## Hf2V2S4Te3Se, sheet
rVV10 results
magnetic moment per atom: 0.21 μB/atom

## Sc2TiZn6 (No. 191)
DFT-HSE06 results
magnetic moment per atom: 0.16 μB/atom

## MnVSn2Se8 (No. 2)
BEEF-vdW results
remark: not the ground state; doubtful: it relaxed to a cell whose proportions differ from the given one's by over 8%
magnetic moment per atom: 0.31 μB/atom

## MnIr2Al4, slab cut parallel to the (0001) plane, thickness ≈ 13 Å, indices referred to the ordered cell, In substituted for the outermost Al
HSE03 results
magnetic moment per atom: 0.49 μB/atom